Task: estimate the PBEsol+DMFT result for CuMnGaSe3 in P1.
Answer: largest lasting moment of a d shell in the paramagnet 4.765 μB and largest instantaneous moment of a d shell 4.790 μB